Calculated properties

W (110), bare, reaction C2H5O* + H2O → EtOH + OH* at a full inhibitor layer of ethanol (bound by EtOH → C2H5O* + ½ H2; 6.7 per nm²), 1.48 nm² cell
functional: optB88-vdW//r²SCAN+rVV10
remark: r2SCAN+rVV10 missed its lab check on layers' densities and losses; includes a rearrangement of the surface
E_a from the adsorbed state: 0.01 eV

a free-standing (011) film of 8 cation layers cut from polar orthorhombic (Pca21) ZrO2, polar axis c, with 4 H2O taken up on each face and 1 × (H⁺ taken off on the positive face and H⁺ added on the negative face) per 38 Å² cell
functional: r²SCAN+rVV10
remark: not checked against measurements
mean cation q_Bader (cation layer 1 from the +P face): 2.67 e
mean cation q_Bader (cation layer 2 from the +P face): 2.69 e
mean cation q_Bader (cation layer 3 from the +P face): 2.68 e
mean cation q_Bader (cation layer 4 from the +P face): 2.68 e
mean cation q_Bader (cation layer 5 from the +P face): 2.68 e
mean cation q_Bader (cation layer 6 from the +P face): 2.68 e

CH4 adsorbed on Si-terminated hexagonal MoSi2(10-11)
functional: detailed balance with unit sticking on r²SCAN+rVV10//rev-vdW-DF2
remark: the same calculation in rev-vdW-DF2 missed its lab check on binding energies
log10 of the desorption rate constant in s⁻¹ at 200 °C: 11.2
log10 of the desorption rate constant in s⁻¹ at 300 °C: 11.3
log10 of the desorption rate constant in s⁻¹ at 400 °C: 11.3

gas-phase ion-pair formation e⁻ + AuMe(PF3) → Au(PF3)⁺ + CH3⁻ + e⁻
functional: ωB97M-V//ωB97X-D3(BJ)
remark: not checked against measurements
thermodynamic threshold (T = 0 K): 10.39 eV

layered hexagonal Al0.75Sc0.25N (layers constrained to be planar) co-doped with 8.33% Hf on the cation sublattice and 8.33% C on the anion sublattice, stress-free, one quasi-random Al32Sc12Hf4C4N44 cell
functional: r²SCAN
remark: not checked against measurements
E − E_wz: 106.5 meV per formula unit

B segregated at the Σ3 (112)[1-10] symmetric tilt grain boundary in fcc Cu, one solute atom per 0.63 nm²
functional: GGA-PBEsol
remark: the same calculation in r2SCAN missed its lab check
min E_seg vs. interstitial solute in bulk Cu (E_seg < 0: segregation favored): -1.11 eV

zinc-blende BP in F-43m, Mo on B's site, charge -1, no free-carrier scattering, 1e20 defects/cm³
functional: r²SCAN + T-matrix and Boltzmann transport
remark: this method missed its lab check on dopants that give free carriers
loss of lattice thermal conductivity (LTC) at 300 K: 71 %
thermal resistivity increment ΔW (300 K): 5.3 m K/kW

reaction of the SiO2 model cluster Si(OH)2F-OSiH3 with two molecules of HF in water that breaks the Si–O bond, 3 further explicit waters, etchant at 1 mol/L, its parts already together, associative path
functional: ωB97M-V/SMD//B3LYP-D4
remark: this method missed its lab check
product complex (PC) electronic energy relative to infinitely separated reactants: -72.8 kJ mol⁻¹

ferroelectric lithium tantalate, interstitial fluorine atom
functional: r²SCAN with HSE06 band edges
remark: a lower state may be missing
lowest thermodynamically stable charge state: -1 e

tetragonal calcium nickel silicide CaNi2Si2 in No. 139, (100) top surface, current in that plane and perpendicular to [010], single crystal with fully diffuse surfaces
functional: r²SCAN + a Boltzmann size-effect model
remark: not checked against measurements; its bulk resistivity comes from a calculation that missed its lab check
295 K resistivity of a 5 nm-thick film: 19.9 micro-ohm cm
295 K resistivity of a 10 nm-thick film: 16.0 micro-ohm cm
295 K resistivity of a 20 nm-thick film: 13.9 micro-ohm cm

α-cristobalite SiO2(101) with a single-silanol density of 4.9 nm⁻², band of the Si-O stretch of O bonded to Hf and Si (mixed with the Hf-O stretch of O bonded to Hf and Si; one mode per cell) at the reacting site before the step O-HfCl3* + H2O → O-HfCl2(OH)* + HCl (earlier: HfCl4 binds at O-H and loses Cl as HCl), 1.6 nm² cell
functional: r²SCAN+rVV10
remark: such values missed their lab check in r2SCAN+rVV10
harm. freq.: 1029 cm-1
harmonic wavenumber with deuterium substituted for hydrogen: 1031 cm-1

monoclinic HZO (HfZrO4) in No. 7, migration of the germanium interstitial, an ordered alloy, path: the lowest for long-range travel along one line, charge 0
functional: r²SCAN
remark: not checked against measurements
diffusion barrier: 1.36 eV

amorphous AlOF model, ligand transfer F* + HCl → Cl* + HF, which hands Cl to a top Al atom (originally bonded to 4 F and 2 O), 1.39 nm² cell
functional: r²SCAN+rVV10
remark: not checked against measurements; one site of one small amorphous model; the starting site has a lower form
adsorption energy of the reactant in the initial state, negative when bound: -0.70 eV
reaction energy from the separated reactants to the separated products: 0.33 eV
reaction energy from the separated reactants to the adsorbed products, before desorption: -0.31 eV
desorption energy of the volatile product: 0.64 eV

one K atom on free-standing graphene with a N-substituted C monovacancy (3 N atoms replacing the rim atoms)
functional: r²SCAN+rVV10
remark: not checked against measurements; assumes that the spin changes freely
energy barrier for passing through the monolayer from the landing site: 8.23 eV

Li–Ru pair (neutral atoms, isolated), lowest electronic state found, relative to the separate atoms
functional: scalar-relativistic MP2
remark: not checked against measurements
E_int at R = 0.1 Å: 8969.9 eV
E_int at R = 0.125 Å: 6180.6 eV
E_int at R = 0.15 Å: 4471.0 eV
E_int at R = 0.2 Å: 2617.3 eV
E_int at R = 0.25 Å: 1699.9 eV
E_int at R = 0.3 Å: 1158.1 eV

amorphous In-Ga-Zn oxide (In:Ga:Zn = 4:2:3), Zn atom (neighbours O at 1.92, 1.98, 2.13 and 2.29 Å; H at 1.69 Å; nearest metal Ga at 2.99 Å; 1.69 Å from the defect) at interstitial H (charge -1; as H on metal; nearest metals Zn at 1.7 Å, In at 2.0 Å, Ga at 2.5 Å, Zn at 3.0 Å and In at 3.1 Å)
functional: r²SCAN
remark: such values missed their lab check; a learned potential made the glass; usually not the lowest form at this charge; includes a lasting rearrangement of the glass
⁶⁷Zn quadrupolar coupling constant C_Q: 17.5 MHz
asymmetry η_Q of the quadrupole coupling tensor: 0.48